According to DD-PBE0 on HSE06 geometries, a substitutional Ga impurity at the Si site in beta-carborundum (3C polytype, charge 0, spin 1/2, about C3v symmetry, nucleus: Si with 4 C at 1.88 to 1.89 Å, 3.47 Å from the atom with the most spin, mean of 3 alike) (remark: the isotropic part lacks core polarization) has an isotropic ²⁹Si hyperfine coupling a of 5.81 MHz and an axial ²⁹Si hyperfine coupling b (A∥ = a + 2b) of -0.16 MHz.
According to HSE06, a substitutional Sr impurity at the Al site in 2H-aluminium nitride (total spin moment of 1 μB in the 0 charge state and 0 μB in the -1 charge state) (remark: the carrier changes its orbital on the way; such barriers missed their lab check, and real ones can be far lower) has a Marcus capture barrier (hole capture at charge -1) of 0.08 eV.